Computed values

* β-Ga2O3 [C2/m], Fe on Ga's site next to Si on Ga's site, in its lowest form at each charge: DD-r2SCAN (remark: the pair may not be bound; not checked against measurements) relaxation volume in charge state +2 with the Fermi level at the valence band maximum -4.8 Å3, relaxation volume ΔV$_{rel}$ of the +2 charge state, Fermi energy at the conduction band edge 9.5 Å3
* amorphous HfO2 on amorphous SiO2, O atom (bonded to 1 Si at 1.63 Å and 2 Hf at 2.15 to 2.17 Å; 4.7 Å from the defect's centre; 0.2 Å into the amorphous SiO2 from the interface) at an O vacancy with added 2 F (charge 0; 0.8 Å into the amorphous HfO2 from the interface) in a stack: r2SCAN ΔSCF on HSE06 geometries (remark: atoms' shifts narrowly missed their lab check; one small model of the interface; includes a wider rearrangement of the stack) O 1s core-level shift relative to the same atom in the defect-free structure 0.80 eV
* AlCl3 adsorbed on Al-terminated RuAl(100) precovered with 1.9 tmm per nm², 1.07 nm² cell, tmm: trimethylenemethane: rev-vdW-DF2 net charge of the adsorbed species by Bader analysis -0.45 e, change in work function due to adsorption 0.56 eV, largest harmonic frequency of the adsorbed species 455 cm⁻¹
* a-InGaZnO (In:Ga:Zn = 5:1:6), O atom (bonded to 1 Ga and 2 Zn; 3.34 Å from the defect) at an O vacancy (charge 0; the missing O was bonded to 4 Zn; nearest metals Zn at 1.5 Å, Zn at 1.6 Å, Zn at 1.7 Å, Zn at 2.9 Å and Zn at 3.2 Å): HSE06 on r2SCAN geometries (remark: such values missed their lab check; a learned potential made the glass) C_Q(¹⁷O) 5.40 MHz
* loss of one H atom from adsorbed (CH$_{3}$)$_{3}$CNH$_{2}$ to the Mo(110) surface, leaving (CH$_{3}$)$_{3}$CNH* and H*, at a PF$_{3}$ precoverage of 3.6 per nm², 1.12 nm² cell: harmonic transition-state theory on rev-vdW-DF2 (remark: this method missed its lab check on clean surfaces' barriers; may be too fast, as any rise to the separated fragments isn't counted) log10 of the forward rate coefficient in s⁻¹ at 200 °C 5.3, log10 of the forward rate coefficient in s⁻¹ at 300 °C 6.6, log10 of the forward rate coefficient in s⁻¹ at 400 °C 7.6
* the reaction Al(N(CH3)3)* → Al* + N(CH3)3* on Al-terminated D023-ZrAl3(110): rev-vdW-DF2 (remark: this method puts whole depositions too far uphill) ΔE$_{r}$ (each adsorbed species calculated separately) -0.34 eV
* MgO [Fm-3m], N on O's site next to N on O's site, charge +1, spin 1/2, about D2h symmetry, nucleus: O with 6 Mg at 2.05 to 2.19 Å, 2.78 Å from the atom with the most spin, mean of 4 alike: hybrid DFT (HSE06) (remark: this charge is never the stable one; the sign means little, as η is near 1) quadrupolar coupling constant χ of oxygen-17 1.18 MHz, quadrupole asymmetry parameter 0.91
* trimethylsilylated α-cristobalite SiO$_{2}$(101) (2.4 OSiMe3/nm², 2.4 OH/nm²), O atom (in a molecule with no bond to the surface; bonded to C and Si; one of 4 alike) of intact adsorbed Si(OEt)4, coverage 0.61 per nm²: PBEsol ΔSCF on r2SCAN+rVV10 geometries (remark: not checked against measurements; one of several forms of this termination) O 1s core-level shift (CLS) referenced to O bonded to C and Si in gas-phase tetraethoxysilane -0.36 eV
* ferroelectric lithium metaniobate, Pt in an interstitial position (Pt$_\text{i}$), with the pure elements as reservoirs: r2SCAN with HSE06 band edges (remark: a lower state may be missing; an unsure finite-size correction; the guest may have taken a host atom's site; not checked against measurements) defect formation energy at mid-gap 1.48 eV, thermodynamically stable charge state at E$_{F}$ = E$_{VBM}$ + E$_{g}$/2 4 e
* amorphous Al2O3 between Mo(110) electrodes with 6.2 more O per nm², added O atom (bonded to 1 Al at 1.86 Å and 3 Mo at 2.08 to 2.19 Å; 1.1 Å outside the electrode's outer plane) at interstitial O (1.1 Å outside the electrode's outer plane) in a stack: r2SCAN ΔSCF (remark: atoms' shifts narrowly missed their lab check; one small model of the interface; the stack has a lower, rebuilt form; the oxide's binding energies are probably too high) O 1s CEBE (zero at E$_{F}$, scale calibrated to one measured line) 530.68 eV
* hydrogenated amorphous silicon carbide (SiC:H) with 42% H (modelled as Si40C44H60), reaction Si-CH3 + H2S → Si-SH + CH4 of one molecule with one Si-CH3 bond, at one 1.85 Å bond picked for a low transition state, with the attacked Si bonded to 4 C, and the leaving C to 3 H and 1 Si at angles of 105°, 111° and 116° to the bond: r2SCAN+rVV10 (remark: this method missed its lab check on reaction energies; the glass is a bond-switching model) ΔG of reaction with the byproduct outgassed at 25 °C, 1 bar per gas -0.62 eV, ΔG of reaction with the byproduct outgassed at 400 °C, 1 bar per gas -0.56 eV, ΔG of reaction with the byproduct outgassed at 900 °C, 1 bar per gas -0.48 eV
* diffusion of the interstitial Cu along the Σ9 (221)[1-10] symmetric tilt grain boundary in rock-salt TiN: RPBE (remark: not checked against measurements) defect segregation energy with respect to bulk TiN (negative = bound) -6.01 eV
* corundum (aluminum(III) oxide), substitutional Mn impurity at the Al site (Mn$_\text{Al}$), charge -1, spin 5/2, about C3 symmetry, nucleus: Al with 6 O at 1.81 to 1.98 Å, 3.63 Å from the atom with the most spin, mean of 3 alike: DD-PBE0 on HSE06 geometries (remark: the isotropic part lacks core polarization) a$_{iso}$(²⁷Al) 0.82 MHz, ²⁷Al anisotropic hyperfine constant b (A∥ = a + 2b) 0.43 MHz
* a-SiO$_{2}$ with one OH per six Si and one extra Rh atom, charge +3, Fermi level at mid-gap, mean over cells' lowest sites: r2SCAN+rVV10 on r2SCAN geometries (remark: not checked against measurements; the glass is a bond-switching model) heat of solution relative to bulk Rh 9.48 eV, E$_{sol}$ (ref. free Rh atom) 3.69 eV
* a bilayer of PtSSe (S-Pt-Se from the bottom) on PtS2 in AbC BcA stacking, sites lettered from the bottom, anions in capitals, strained to a common lattice: rev-vdW-DF2 (remark: not checked against measurements; sensitive to the choice of valence shells) total energy relative to the AbC AbC-stacked bilayer 65.78 meV per unit cell, van der Waals gap (distance between facing atomic planes) 2.967 Å
* bixbyite diindium trioxide, Mo-Zn pair (Mo$_\text{In}$–Zn$_\text{In}$), charge +2, on the In site with 6 O at 2.13 to 2.23 Å, atom: Zn with 4 O at 1.96 to 2.14 Å, part of the defect: r2SCAN ΔSCF (remark: such values missed their lab check, which had only other elements) Zn 2p XPS chemical shift vs. Zn on the In site (q = -1) 1.35 eV, Zn 2p BE shift due to initial-state effects, relative to the Zn-on-In defect at q = -1 1.56 eV, final-state screening term in ΔE$_{B}$(Zn 2p) relative to Zn_In(q = -1) -0.21 eV
* the reaction CH3CH2I* → CH2CH2I* + H* on Ru(0001) precovered with 2.9 PF3 per nm², 1.02 nm² cell: harmonic transition-state theory on r2SCAN+rVV10//rev-vdW-DF2 (remark: the same calculation in rev-vdW-DF2 missed its lab check on clean surfaces' barriers) log10 of the forward rate coefficient in s⁻¹ at 200 °C 4.4, log10 of the forward rate coefficient in s⁻¹ at 300 °C 5.7, log10 of the forward rate coefficient in s⁻¹ at 400 °C 6.7
* O_i near the HfO$_{2}$/GaN(0001) interface, 1.0 Å into the amorphous HfO2 from interface 1, the Ga face, (0001), of GaN against HfO2, bonded to 2 Ga + 1 N at charge +2, bonded to 1 Ga + 2 Hf at charge -2, Fermi level at the VBM of GaN, against O2 molecules: HISS (remark: one site in one model; the defect moves or rebonds away from this site; not checked against measurements) formation energy for a defect charge of 0 0.56 eV
* tetragonal (P42/nmc) HfO2 with Ba on 6.25% of the cation sites and compensating vacancies on 3.12% of the O sites, clamped to the polar phase's (001) plane at -2% biaxial strain, in its own lowest orientation, one quasi-random Hf30Ba2O62 cell: DFT (LDA) (remark: not checked against measurements; the tetragonal cell is distorted, and is tetragonal only on average) shortest lattice parameter of the pseudocubic cell 4.873 Å, middle pseudocubic lattice parameter 5.121 Å, max(a$_{pc}$, b$_{pc}$, c$_{pc}$) 5.184 Å
* Al$_{0.67}$Sc$_{0.33}$N (wurtzite), Zn content 8.33% and Ti content 8.33% of cation sites, stress-free, one quasi-random Al24Sc16Ti4Zn4N48 cell, lowest unconstrained path found for polarization reversal in 48 formula units: DFT (r2SCAN) (remark: not checked against measurements) ΔE$_{sw}$ (switching barrier) 48.5 meV per formula unit
* amorphous In-Ga-Zn oxide (In:Ga:Zn = 1:1:4), O atom (neighbours Zn at 1.96 Å (which has 4 O), Zn at 1.99 Å (3 O), In at 2.11 Å (5 O), In at 2.46 Å (6 O); 3.05 Å from the defect) at interstitial H (charge -1; as H on metal; nearest metals Zn at 1.6 Å, Zn at 1.7 Å, Ga at 3.0 Å, Ga at 3.1 Å and Zn at 3.6 Å): LAK on r2SCAN geometries (remark: such values missed their lab check; a learned potential made the glass; usually not the lowest form at this charge) C_Q(¹⁷O) 1.70 MHz, η (EFG) 0.72
* zinc-blende gallium(III) antimonide, substitutional Sc impurity at the Ga site (Sc$_\text{Ga}$), in its lowest form at each charge: DFT (r2SCAN) (remark: not checked against measurements) diagonal component of the isotropic elastic dipole tensor, P$_{11}$ = P$_{22}$ = P$_{33}$ (charge state 0, positive for lattice expansion) 5.2 eV
* clean (0001) surface of cobalt, surface Co atom (bonded to 9 Co, and to O of the adsorbate; 0.1 Å above the adsorbate-free surface's top heavy atom) beside the adsorbed product of the step OMe* → H2C=O* + H* (earlier: OMe is adsorbed alone), coverage 1.19 per nm²: r2SCAN ΔSCF on r2SCAN+rVV10 geometries (remark: the product may have lower forms; about the mean of a spin-split line) Co 2p3/2 binding energy shift relative to the substrate peak -0.01 eV, Co 2p3/2 BE shift from the substrate line (initial-state part only) -0.07 eV, final-state contribution to the Co 2p3/2 core-level shift relative to the substrate peak 0.06 eV
* freestanding (001)-oriented monoclinic Hf$_{0.5}$Zr$_{0.5}$O$_{2}$ (P21/c) thin film with a thickness of 6 cation layers, Hf and Zr in alternate planes, 2×1 cell, bare, doped with 2 Sc for Hf and 1 O vacancy per 53 Å² cell, dopants in the second cation layer at the face with the lower vacuum level before doping: r2SCAN+rVV10 (remark: this method missed its lab check) E$_{seg}$ relative to the middle of the film (negative means favorable) -0.083 eV per Sc
* hydrogen interstitial (H_i) in amorphous In-Sn oxide with In:Sn = 9:1, charge +1, as a hydroxyl whose O is bonded to In at 2.18 Å, In at 2.18 Å, with the next O 1.65 Å from H: DFT (r2SCAN) (remark: a learned potential made the glass; this method's wavenumbers just missed their lab check) harmonic O-H stretching frequency 3222 cm⁻¹, O–H bond distance 0.987 Å, q$_{Bader}$(H) 0.61 e
* P on Zr's site in amorphous Ni50Zr50, mean over sites: DFT (r2SCAN) (remark: a learned potential made the glass) P Bader charge -1.10 e, volume assigned to phosphorus by Bader partitioning of the charge density 18.6 Å3, magnetic moment per P atom 0 μB, NN distance around P 2.27 Å
* monoclinic ZrO2 [P21/c], Al on Zr's site next to Ge on Zr's site, charge 0, spin 1/2, about C1 symmetry, nucleus: O with 1 Ge at 1.80 Å and 2 Zr at 2.26 to 2.32 Å, 2.45 Å from the atom with the most spin: r2SCAN on HSE06 geometries (remark: a lower, rearranged state exists) quadrupolar coupling constant χ of oxygen-17 -5.88 MHz, net unpaired spin inside the atomic Voronoi polyhedron 0.137 electrons
* crystalline InGaZnO$_{4}$ (R3m) at a substitutional V doping level of 1.4×10²¹/cm³ (Ga-site fraction 11.1%), crystal with Ga and Zn in separate layers, periodic array of neutral dopants, at the undoped r2SCAN lattice, site symmetry m, no spin-orbit coupling: HSE06 on r2SCAN geometries (remark: not checked against measurements; another form is close in energy, and other methods may prefer it) calculated mean energy of the majority-spin in-gap impurity band above the valence band maximum 1.51 eV, calculated minimum energy E$_{min}$ of the impurity-derived majority-spin gap states (vs. VBM) 1.48 eV, calculated top of the majority-spin in-gap impurity band relative to the VBM 1.53 eV, occupancy of the majority-spin in-gap impurity band 100 %, V-projected weight of the in-gap impurity band (majority spin) 76 %, weight on the first coordination shell of V of the majority-spin impurity band (IB) within the bandgap 15 %
* H-saturated Si(100)-2×1 (two H per dimer, one on each Si), reaction Si-H* + Al(OiPr)3 → Si-Al(OiPr)2* + iPrOH (ligand exchange on a hydrogen-ended surface), 1.18 nm² cell: HSE06-D3(BJ)//r2SCAN+rVV10 (remark: not checked against measurements) adsorption energy E$_{ads}$ of the reactant (negative = exothermic) -0.90 eV, final-state energy with the by-product desorbed, referenced to the isolated reactants 0.27 eV, reaction energy from isolated reactants to adsorbed products (before desorption) -0.94 eV, desorption energy of the gas-phase product 1.21 eV
* a-InGaZnO (In:Ga:Zn = 1:3:6), O atom (bonded to 4 Zn at 1.94 to 2.00 Å), defect-free, quenched sample 5: r2SCAN with semicore states (remark: such values missed their lab check; a learned potential made the glass) C_Q(¹⁷O) 1.60 MHz
* NbC [Fm-3m], in shear on (110) along [1-10], other stresses relaxed: DFT (r2SCAN) relative volume change at 1.4% shear strain 0.0 %, relative volume change at 3.5% shear strain 0.2 %, relative volume change at 7% shear strain 0.7 %
* amorphous Ga-Zn oxide (Ga:Zn = 2:1), Zn atom (bonded to 4 O; 3.71 Å from the defect) at an O vacancy (charge +2; the missing O was bonded to 2 Ga and 1 Zn; nearest metals Zn at 2.6 Å, Zn at 3.0 Å, Ga at 3.1 Å, Ga at 3.2 Å and Ga at 3.6 Å): HSE06 on r2SCAN geometries (remark: such values missed their lab check; a learned potential made the glass; the sign means little, as η is near 1) ⁶⁷Zn quadrupole coupling C_Q (eQV_zz/h) -12.7 MHz